Calculated properties

Formula	Space group	System	Theory	Remark	Result	measured
trigonal K3 O8 V3	#164	-	r2SCAN+U	-	volume 15 Å³ per atom	-
orthorhombic Ag1 O3 Os1	#62	-	r2SCAN	-	formation energy -0.7 eV per atom	-
orthorhombic Cu1 O2 Pb1	#74	-	a study of an altermagnet's splitting in HSE06 (with r2SCAN's k-mesh correction)	from a coarse k-mesh	mean altermagnetic splitting in HSE06 0.045 eV	-
ScCuGe	R3m	no spin	r2SCAN	-	volume 17 Å³ per atom	-
CsAgCl2	Cmce	-	r2SCAN	-	formation energy -1.4 eV per atom	-
orthorhombic Co2 S4 Zn1	#31	-	r2SCAN+rVV10	-	density 3.88 g/cm³; energy above competing phases 286 meV/atom; cohesive energy 3.80 eV/atom; states at Fermi level 0.49 per eV per atom	-
InAlTe2	I4/mcm	-	r2SCAN+rVV10	-	density 5.44 g/cm³; energy above competing phases -9 meV/atom; cohesive energy 3.30 eV/atom	-
K2FeO3	Cmcm	-	r2SCAN+U	-	calculated band gap 0.6 eV	-
Ni3Mo2O8(TeO3)	C2/m	-	PBEsol+DMFT at 600 K	-	magnetic ions' share of the states at the poorer edge of that gap 2 %	-
tetragonal Al1 Cu5 S4	#111	-	r2SCAN	-	volume 16 Å³ per atom	-
rhombohedral Co1 Ir1 Mn1 Si1	#166	-	r2SCAN	-	magnetic moment 1.2 μB per atom	-
α-VO(SO4)	-	-	r2SCAN+rVV10	-	formation energy -2.0 eV per atom	VO(SO4) (phase not stated): formation enthalpy = -1309 kJ/mol (298 K)